According to r²SCAN, a Zn atom (bonded to 4 O; 2.50 Å from the defect) at interstitial H (charge -1; as a hydroxyl; nearest metals Ga at 2.4 Å, Zn at 2.5 Å, Zn at 2.5 Å, Zn at 2.7 Å and Zn at 2.7 Å) in amorphous GaZnO_x (Ga/Zn = 1/2) (remark: not checked against measurements; a learned potential made the glass; metals trap two of the electrons, and in HSE06 such forms are almost never as stable as charge +1; includes a lasting rearrangement of the glass; without the cell's charged background, about 0.2 eV higher per unit of positive charge; with the core hole its sign may differ) has an initial-state Zn 1s binding-energy shift (relative to its element's mean in the defect-free film) of 0.45 eV and an initial-state Zn 1s binding-energy shift (relative to the same atom without the defect) of 0.51 eV.

At the GGA-PBEsol level, the band of the bend of NH bonded to two Si (the higher in wavenumber of 2 such; 2 modes per cell) at the reacting site before the step O-H* + HfCl4 → O-HfCl3* + HCl on β-Si₃N₄(0001) (OH: 6.0 nm⁻², NH: 6.0 nm⁻²) (1.5 nm² per periodic cell) (remark: such values missed their lab check in r2SCAN+rVV10) shows a harmonic wavenumber (intensity-weighted mean) of 1166 cm-1.

According to DD-RSH-CAM, Na substituting for Cd (Na_{Cd}) in zinc-blende CdTe (remark: a lower state may be missing; a charge may not be stable; a further charge may be stable; this method missed its lab check) has a highest stable charge of 1 e and a lowest stable charge of -1 e.

At the RPBE//rev-vdW-DF2 level, the reaction SiH3Cl* → SiH2Cl* + H* on Si-terminated TaSi2(10-12) precovered with 7.9 CH3O per nm² (1.53 nm² cell) (remark: the layer has a lower arrangement that the search missed; the saddle has no imaginary mode on a rigid slab; the surface itself rearranges; the search may have missed a lower arrangement of the layer; may include a further rebuilding of the surface; any barrier to entering the layer is left out; the saddle is mainly another motion than the bond's breaking) shows an energy of the transition state relative to the gas-phase reactant of 1.09 eV.

According to r2SCAN+rVV10, one S atom on free-standing monolayer 1H-WS2 with one S vacancy in the upper face (where it lands from above) has a harmonic wavenumber of the guest with the sheet held still (highest mode) of 371 cm-1, a harmonic wavenumber of the guest with the sheet held still (2nd highest mode) of 333 cm-1 and a harmonic wavenumber of the guest with the sheet held still (3rd highest mode) of 332 cm-1.

According to rev-vdW-DF2, the reaction Ta(Cp)* + H* → Ta* + CpH* on N-terminated ε-TaN(10-11) (remark: this method puts whole depositions too far uphill) has a reaction energy (each species adsorbed separately) of 1.95 eV.

At the HSE level, B on O's site in ferroelectric LiNbO3 (R3c) (with the pure elements as reservoirs) (remark: an unsure finite-size correction; not checked against measurements) shows a formation energy with Fermi level in mid gap of -1.19 eV.

According to HSE, Ga on Al's site next to Hf on Al's site in α-Al2O3 (R-3c) (charge 0, spin 1/2, about C3 symmetry, nucleus: Al with 6 O at 1.80 to 2.00 Å, 2.91 Å from the atom with the most spin, mean of 3 alike) (remark: this charge is never the stable one; the isotropic part lacks core polarization) has an isotropic ²⁷Al hyperfine coupling a of -3.18 MHz and an axial ²⁷Al hyperfine coupling b (A∥ = a + 2b) of 0.52 MHz.